Computed values

formula  space group  method  remark  lattice contribution to the thermal conductivity normal to the c axis at 300 K [W m-1 K-1]
SrIn2P2 (strontium indium phosphide)  No. 194  GGA-PBEsol  doubtful  8.061